Calculated properties

Within HSE, Fe2Sb3 (R-3c) ((0001)-plane biaxial strain: -1.5%) (remark: doubtful) is found to have a total energy per atom referenced to zero strain of 3.922 meV/atom and a mean in-plane stress (negative in compression) of -1.739 GPa.
Within rVV10, C4H4GaI3N2 (P-1) (-3.6% biaxial strain in the (010) plane) is found to have a total energy per atom referenced to zero strain of 5.200 meV/atom and a mean in-plane stress (negative in compression) of -1.308 GPa.
CaLaSe2 (P4/mmm) (+1.5% biaxial strain in the (001) plane) was studied in PET-MAD-S 1.6 (machine-learned potential), where its total energy per atom referenced to zero strain equals 6.168 meV/atom and its mean in-plane stress (negative in compression) equals 2.303 GPa.
Co4NiAl3 (P4mm) (+2.25% shear strain between [001] and [100]) was studied in EAM (force field) (remark: doubtful: it relaxed to a cell whose proportions differ from the given one's by over 8%), where its total energy per atom referenced to zero strain equals 2.600 meV/atom and its shear component of the stress tensor equals 3.121 GPa.
Within SevenNet-0 (machine-learned potential), Ag2CaSiS4 (Pmn2_1) ((001)-plane biaxial strain: +3%) is found to have a total energy per atom referenced to zero strain of 6.912 meV/atom and a mean in-plane stress (negative in compression) of 1.546 GPa.
Within PET-OMat-S (machine-learned potential), Ba2CuO3 (Immm) (+3.6% (001) biaxial strain, out-of-plane dimension fixed) is found to have a total energy per atom referenced to zero strain of 22.34 meV/atom and a mean in-plane stress (negative in compression) of 5.097 GPa.
MgPbSSe (P-6m2) ((0001)-plane biaxial strain: +0.8%) was studied in SCAN, where its total energy per atom referenced to zero strain equals 1.030 meV/atom and its mean in-plane stress (negative in compression) equals 0.908 GPa.
Within EAM (force field), Fe2Co2Pd3 (R3m) ((0001)-plane biaxial strain: +0.8%) is found to have a total energy per atom referenced to zero strain of 1.603 meV/atom and a mean in-plane stress (negative in compression) of 2.421 GPa.
Cu8Ga (I4/mmm) (under uniaxial strain of +1% in the [001] direction) was studied in PET-OMat-S (machine-learned potential), where its total energy per atom referenced to zero strain equals 0.268 meV/atom and its tension-positive uniaxial stress equals 0.713 GPa.
Na3GaI4 (I4/mmm) (under uniaxial strain of +1.5% in the [110] direction) was studied in PET-OMat-S (machine-learned potential), where its total energy per atom referenced to zero strain equals 0.462 meV/atom and its tension-positive uniaxial stress equals 0.274 GPa.
LuVPO (Pmma) (+2% biaxial strain in the (100) plane) was studied in MACE-MPA-0+D3(BJ) (machine-learned potential), where its total energy per atom referenced to zero strain equals 10.66 meV/atom and its mean in-plane stress (negative in compression) equals 4.916 GPa.
K2LiAg3V2O8 (P-4) ((001)-plane biaxial strain: -1%) was studied in PET-OMat-S+D3(BJ) (machine-learned potential), where its total energy per atom referenced to zero strain equals 0.437 meV/atom and its mean in-plane stress (negative in compression) equals -0.440 GPa.
MnFe3Ni12 (P4/mmm) (+0.5% uniaxial strain along [110]) was studied in MEAM (force field), where its total energy per atom referenced to zero strain equals 0.205 meV/atom and its tension-positive uniaxial stress equals 1.159 GPa.
TeAsI (P21/m) (+2.4% biaxial strain in the (100) plane, other dimensions held) was studied in PET-OMat-S+D3(BJ) (machine-learned potential), where its total energy per atom referenced to zero strain equals 6.907 meV/atom and its mean in-plane stress (negative in compression) equals 1.337 GPa.
Within MACE-MPA-0 (machine-learned potential), CsInBiH (P3m1) ((0001)-plane biaxial strain: -1%) is found to have a total energy per atom referenced to zero strain of 0.891 meV/atom and a mean in-plane stress (negative in compression) of -0.421 GPa.
Within GFN1-xTB (tight binding), GaAl2P3 (P3m1) (+1.6% uniaxial strain along [0001], other dimensions held) is found to have a total energy per atom referenced to zero strain of 2.219 meV/atom and a tension-positive uniaxial stress of 2.054 GPa.
Within PET-OMAD-S (machine-learned potential), Ti3TaC2N2 (R-3m) ((10-10)-plane biaxial strain: +0.75%) is found to have a total energy per atom referenced to zero strain of 1.725 meV/atom and a mean in-plane stress (negative in compression) of 3.739 GPa.
Sn4Ge10SiC (P1) ((001)-plane biaxial strain: -2.25%) was studied in GFN1-xTB (tight binding), where its total energy per atom referenced to zero strain equals 1.470 meV/atom and its mean in-plane stress (negative in compression) equals -0.582 GPa.
Hg5STe4 (Imm2) ((010)-plane biaxial strain: +1%) was studied in GAM, where its total energy per atom referenced to zero strain equals 0.961 meV/atom and its mean in-plane stress (negative in compression) equals 0.497 GPa.
Within AM05, WO3 (P4/nmm) (+2.25% shear strain between [001] and [100]) is found to have a total energy per atom referenced to zero strain of 1.320 meV/atom and a shear component of the stress tensor of 1.335 GPa.
Within SevenNet-0+D3(BJ) (machine-learned potential), CH8N4O4Te (P-1) ((100)-plane biaxial strain: -2%) is found to have a total energy per atom referenced to zero strain of 0.529 meV/atom and a mean in-plane stress (negative in compression) of -0.468 GPa.
V2CrRuN4 (P3m1) (uniaxial strain ∥ [1-100]: -3.6%, transverse dimensions constant) was studied in PET-OMAD-S (machine-learned potential), where its total energy per atom referenced to zero strain equals 19.50 meV/atom and its tension-positive uniaxial stress equals -21.61 GPa.
Within GGA-PBEsol, Zr3MoRu2Si3 (Amm2) (under uniaxial strain of -1.5% in the [001] direction) is found to have a total energy per atom referenced to zero strain of 3.282 meV/atom and a tension-positive uniaxial stress of -4.208 GPa.
Within PET-OMat-S (machine-learned potential), Ga2Al3AsSb4 (Cm) (under uniaxial strain of -1% in the [010] direction) is found to have a total energy per atom referenced to zero strain of 0.721 meV/atom and a tension-positive uniaxial stress of -0.790 GPa.
Within PET-OMat-S (machine-learned potential), tetragonal indium monotelluride (I4/mcm) (-2.4% (100) biaxial strain, out-of-plane dimension fixed) is found to have a total energy per atom referenced to zero strain of 6.437 meV/atom and a mean in-plane stress (negative in compression) of -1.354 GPa.
Within rVV10, Ge2H6O2S (Cmcm) (under uniaxial strain of -2.25% in the [010] direction) is found to have a total energy per atom referenced to zero strain of 0.468 meV/atom and a tension-positive uniaxial stress of -0.490 GPa.
Within rev-vdW-DF2, In2B4PSb5 (P3m1) ((0001)-plane biaxial strain: -1.5%) (remark: doubtful) is found to have a total energy per atom referenced to zero strain of 1.993 meV/atom.
Within PET-OMat-S (machine-learned potential), TaRuCo2 (I4/mmm) (-1.6% biaxial strain in the (001) plane) is found to have a total energy per atom referenced to zero strain of 8.613 meV/atom and a mean in-plane stress (negative in compression) of -6.734 GPa.
CuAu-I-type PtMn (under uniaxial strain of +2.25% in the [100] direction) was studied in HISS, where its total energy per atom referenced to zero strain equals 3.963 meV/atom and its tension-positive uniaxial stress equals 3.433 GPa.
Lu3PdNi2 (P4/mmm) ((100)-plane biaxial strain: +2%) was studied in MACE-MPA-0 (machine-learned potential), where its total energy per atom referenced to zero strain equals 7.700 meV/atom and its mean in-plane stress (negative in compression) equals 3.214 GPa.
NaBaTiBiO6 (F-43m) (+1% (001) biaxial strain, out-of-plane dimension fixed) was studied in GGA-PBEsol, where its total energy per atom referenced to zero strain equals 2.645 meV/atom and its mean in-plane stress (negative in compression) equals 3.488 GPa.
Within SevenNet-0 (machine-learned potential), Fe7Co3PdNi3 (P4mm) (shear strain of +1.8% between the [001] and [100] directions) is found to have a total energy per atom referenced to zero strain of 0.789 meV/atom and a shear component of the stress tensor of 1.223 GPa.